{"formula": "GeSi2N4", "sg": "P21/m, no. 11", "case": "(0 1 0) face, 4.5 Å thin film", "xc": "DFT (LDA)", "remark": "doubtful: it includes the strain energy of another functional's geometry", "γ_surf [J m⁻²]": 3.0}
{"formula": "InAl2P3", "sg": "Imm2, no. 44", "case": "(0 1 0) face, 12.0 Å thin film", "xc": "PET-OMAD-S (machine-learned potential)", "γ_surf [J m⁻²]": 1.0}